Calculated properties

When Zn2Cr2SiO7 (P-421m) is calculated with PBE+U, the volume is 13.4 Å³ per atom.
When AsGa2N (F-43m) is calculated with WC, the density of states within about 0.4 eV of the Fermi level is 0.218 states/eV per atom.